DFT results

formula	symmetry	method	density of states within about 0.4 eV of the Fermi level [states/eV per atom]	spin polarisation near the Fermi level [%]	largest spin moment on one atom [μB]	energy of mixing from FePt4 and FePd4 in the I4/m structure [meV/atom]
FePd₂Pt₂	Cm	HSE	0.548	-54.25	3.770	-1.641